First-principles data

CuCo₂Ni (#25), +1.12% shear deformation between [100] and [001] by DFT (PBE) → density of states within about 0.2 eV of the Fermi energy 1.064 states/eV per atom, average vF 2.614 10⁵ m/s, spin polarization near EF -70.89 %, largest local magnetic moment (spin contribution) 1.805 μ_B, energy difference ΔE with respect to the unstrained lattice 0.295 meV atom⁻¹
ordered Sn₀.₂₅Ge₀.₅Si₀.₂₅O₂ (#65), -0.5% strain applied along the [100] axis by DFT (PBEsol) → energy difference ΔE with respect to the unstrained lattice 0.383 meV atom⁻¹, stress along the uniaxial loading direction (positive for tension) -2.059 GPa
W₂Si₃C₅ (#156) by DFT (PBEsol) → density of states within about 0.2 eV of the Fermi energy 0.352 states/eV per atom
AgVGe₂O₆ (#15) by PBE+U → formation enthalpy -1.93 eV/atom
Li₂SbNbO₆ (#148) by DFT (PBEsol) → calculated minimum direct band gap 3.311 eV
Ta2NbP3 (P-3m1) by DFT (LDA) → V/N 15.6 A^3/atom
4H-silicon carbide, at p = 9 GPa by DFT (r2SCAN) → calculated band gap 2.65 eV [experiment: SiC (4H, P63mc) at ambient pressure: band gap 3.26 eV (indirect)]
Pt₃PdGe₂Si₂ (#6), at p = 2 GPa by DFT (r2SCAN) → V/N 15.5 A^3/atom
ordered LiCl₀.₈Br₀.₂ (#139), at p = 4 GPa by r2SCAN+rVV10 → mh* (harmonic average over directions) 0.905 m_0
ordered Sc₀.₅Al₀.₅N (#166) by PET-OMAD-S (machine-learned potential) → incompressibility 226 GPa
Cs3Bi2Br9 (P-3m1), +1.5% uniaxial strain along [1-100] by DFT (PBEsol) → mh* (harmonic average over directions) 1.165 m_0, energy difference ΔE with respect to the unstrained lattice 0.359 meV atom⁻¹, stress along the uniaxial loading direction (positive for tension) 0.199 GPa
CoZnO2 (Cm), -2% biaxial strain in the (001) plane by BLYP → density of states within about 0.4 eV of the Fermi energy 0.374 states/eV per atom, spin polarization near EF -94.92 %, largest local magnetic moment (spin contribution) 2.564 μ_B, energy difference ΔE with respect to the unstrained lattice 4.093 meV atom⁻¹, average in-plane stress (tensile positive) -2.981 GPa